First-principles data

With DFT-PBEsol, we obtain for Ga₃AlP₃As(112̄0) surface [R3m] (film 5.8 angstroms in thickness) a surface energy of 0.89 J/m².